B3LYP-D4/C-PCM with 12 explicit outer waters predicts that aqueous SO3²⁻ (singlet; ligand, in any protonation state: sulfite) has a mean number of hydrogen bonds donated to the outer waters of 0.0 and a mean number of hydrogen bonds accepted from the outer waters of 8.7.

B3LYP-D4/C-PCM with 12 explicit outer waters gives aqueous C3H6NO2S⁻ (singlet, protonated at thiol S; ligand, in any protonation state: L-cysteinate) a mean number of hydrogen bonds donated to the outer waters of 0.3 and a mean number of hydrogen bonds accepted from the outer waters of 7.

B3LYP-D4/C-PCM with 12 explicit outer waters predicts that the C5HF6O2⁻ anion in water (singlet; ligand, in any protonation state: hexafluoroacetylacetonate) has a mean number of hydrogen bonds donated to the outer waters of 0.0 and a mean number of hydrogen bonds accepted from the outer waters of 4.

B3LYP-D4/C-PCM with 12 explicit outer waters gives aqueous C6H6O3 (singlet, protonated at phenolic O; ligand, in any protonation state: maltolate) a mean number of hydrogen bonds donated to the outer waters of 1 and a mean number of hydrogen bonds accepted from the outer waters of 3.3.